Task: estimate the B3LYP-D4/C-PCM with 12 explicit outer waters result for aqueous [CuF2(H2O)4]⁺ (octahedral, triplet) (remark: a species often fell apart among outer waters).
Answer: Cu–F bond length (avg.) 1.921 Å, average Cu–OH₂ bond length 2.006 Å, count of donated hydrogen bonds to outer-sphere water 8 and n_HB accepted from outer-shell waters 4